DFT results

Formula & Symmetry & Theory & Theoretical direct gap E$_g$,dir [eV] \\
\hline
rhombohedral Ge$_3$Si$_3$N$_8$ & R3, rhombohedral & PBE+rVV10L & 3.140 \\